First-principles data

According to r2SCAN+rVV10, BiCu₂InTe₄ (P1) has a density of 6.79 g/cm³, an energy above competing phases of 24 meV/atom and a cohesive energy of 3.17 eV/atom.

According to r2SCAN+rVV10, PON (I2₁2₁2₁) has a density of 2.78 g/cm³, an energy above competing phases of -57 meV/atom and a cohesive energy of 5.05 eV/atom.

According to r2SCAN+rVV10, Ru3As2 (P21/c) has a density of 10.26 g/cm³, an energy above competing phases of 74 meV/atom, a cohesive energy of 5.45 eV/atom and a states at Fermi level of 0.53 per eV per atom.

According to r2SCAN+U, MgTi₃O₄ (P1̄) has a density of 4.50 g/cm³ and an energy above competing phases of 42 meV/atom.